Calculated properties

When an O atom (bonded to 1 In and 2 Ga; 3.48 Å from the defect) at an O vacancy (charge +2; the missing O was bonded to 3 In and 1 Zn; nearest metals Zn at 1.7 Å, In at 2.2 Å, In at 2.3 Å, Ga at 3.1 Å and Ga at 3.3 Å) in InGaZnO₄ (amorphous) is calculated with r2SCAN (remark: not checked against measurements; a learned potential made the glass; includes a lasting rearrangement of the glass; without the cell's charged background, about 0.2 eV higher per unit of positive charge; with the core hole its sign may differ), the initial-state O 1s binding energy relative to the average for oxygen in the defect-free film is 0.01 eV and the initial-state chemical shift of the O 1s XPS binding energy from the same atom's defect-free value is -0.16 eV.